Computed values

Formula & Case & Theory & Remark & Result \\
\hline
fragmentation of surface-bound Al(N(CH$_3$)$_2$)(Cp) into the adsorbates Al(Cp) and N(CH$_3$)$_2$ on CoAl(110) terminated by aluminum and cobalt & - & RPBE//rev-vdW-DF2 & this method puts whole depositions too far uphill & reaction energy (each species adsorbed separately) 0.01 eV \\
one Ir atom on free-standing pristine monolayer 1H-WSe$_2$, at 4% biaxial tension & - & RPBE on r2SCAN+rVV10 geometries & not checked against measurements; a trap on the path costs more to leave & barrier to pass through the sheet from where it lands 0.01 eV \\
TS for gas-phase protolytic ligand exchange between TiCl$_4$ and CH$_3$CH(CH$_3$)OH forming Ti(CH$_3$CH(CH$_3$)O)Cl$_3$ with release of HCl & on the singlet surface & ωB97X-D3(BJ) & - & Ti-Cl distance (breaking bond) 2.69 Å; Ti-Cl Mayer bond order (breaking bond) 0.48; H-O distance (breaking bond) 1.28 Å; H-O Mayer bond order (breaking bond) 0.31; Ti-O distance (forming bond) 1.87 Å; Ti-O Mayer bond order (forming bond) 0.77 \\
near-interface V_Ge in a SiO$_2$/Si$_{0.75}$Ge$_{0.25}$(001) stack (Si$_{0.75}$Ge$_{0.25}$ strained to the Si lattice) & at a depth of 0.5 Å in the Si$_{0.75}$Ge$_{0.25}$ from interface 1, with 1 Ge + 3 Si as nearest neighbors & HSE06 & one site in one model; one charge is only metastable; includes a wider rearrangement of the stack; this method missed its lab check; includes rebonding & vertical level above valence band of Si0.75Ge0.25 (charge -1 to 0) 0.80 eV; relaxation energy after the vertical transition (charge -1 to 0) 0.80 eV; mass-weighted displacement ΔQ between the charge states (0/-1) 11.1 amu^½ Å \\